compound, space group, system, functional, remark, result
tetragonal Ag2Cu5, I4/mmm, "(100)-oriented surface, 4.1 Å thick film", HSE06, -, theoretical electronic band gap 0.00 eV
monoclinic Pd5PtSiY2, Cm, -, r²SCAN, -, electronic density of states near the Fermi level (within about 0.4 eV) 0.323 states/eV per atom
SnTaO3, C2, "In substituting for Sn (site 2 of 2), 1 in 6", r²SCAN, -, a-axis lattice constant 5.305 Å; lattice parameter b 9.215 Å; length of lattice vector c 7.063 Å; average distance from the dopant site to its 2 nearest neighbors 2.338 Å; change in cell volume per atom 0.218 %
orthorhombic CsNaO3Ti, Cmcm, -, TM, -, theoretical max. energy gap near E_F 3.664 eV; theoretical HOMO-LUMO gap 3.664 eV
In3BiTe4, I4/mmm, "neutral Bi-on-In antisite (site 2 of 2), 32-atom cell, from the pure elements", LDA, doubtful: it includes the strain energy of another functional's geometry, E_f 0.25 eV
triclinic Al6Ni, P-1, -, vdW-DF3-opt2, -, electronic density of states near the Fermi level (within about 0.4 eV) 0.376 states/eV per atom
In4AlN5, Cm, "neutral N vacancy (site 4 of 5), 30-atom cell", r²SCAN, -, average outward displacement of the defect's nearest neighbors -0.077 Å; maximum host-atom displacement 0.097 Å
Sc5Co2As, Fmmm, "Pb substituting for As, 1 in 4", vdW-DF3-opt2, -, electronic density of states near the Fermi level (within about 0.4 eV) 1.046 states/eV per atom
hexagonal AlB2 (aluminium diboride), P6/mmm, "Co substituting for Al, substituted fraction x = 1/18", r²SCAN, -, a-axis lattice constant 2.993 Å; length of lattice vector c 3.243 Å; average distance from the dopant site to its 12 nearest neighbors 2.373 Å; change in cell volume per atom -0.755 %
cubic AlIrMn2, F-43m, "(110)-oriented surface, 4.1 Å thick film", r²SCAN, -, average nearest-neighbor distance ⟨d_NN⟩ 2.576 Å; slab thickness between the outermost nuclei 2.778 Å; minimum nearest-neighbour distance 2.528 Å
beta1-potassium hexafluorouranate(IV), -, "(10-10)-oriented surface, 5.7 Å thick film", PBEsol, -, largest on-site spin moment 1.664 μ_B
hexagonal C2GeNb4Sb, P-6m2, "neutral vacancy on the Nb sublattice (site 1 of 2), 32-site supercell", HSE03, -, electronic density of states near the Fermi level (within about 0.4 eV) 0.377 states/eV per atom
orthorhombic Al5Co4Ir, Cmmm, "neutral vacancy on the Al sublattice (next to 6 Al and 8 Co), 40-site supercell", PBEsol, -, electronic density of states near the Fermi level (within about 0.4 eV) 0.381 states/eV per atom
tetragonal Cr3Si4, I4/mmm, "Ga substituting for Si (next to 6 Cr and 4 Si), substituted fraction x = 1/20", r²SCAN+rVV10, -, electronic density of states near the Fermi level (within about 0.4 eV) 0.344 states/eV per atom
tetragonal NiRuY2, P4/mmm, "(110)-oriented surface, 9.5 Å thick film", HSE06, doubtful, electronic density of states near the Fermi level (within about 0.2 eV) 0.593 states/eV per atom
Mg2TiIn3S8, R-3m, "neutral S vacancy (next to 3 In and 1 Mg), 28-atom cell", r²SCAN, -, average outward displacement of the defect's nearest neighbors -0.069 Å; maximum host-atom displacement 1.032 Å